{"formula": "Ti6TeS", "sg": "Amm2, No. 38", "case": "Amm2 ordering, 67% unlike pairs", "xc": "PET-OMat-S (machine-learned potential)", "relative energy taking the Amm2 atomic ordering with 0% unlike-species pairs as zero [meV atom⁻¹]": 3.092}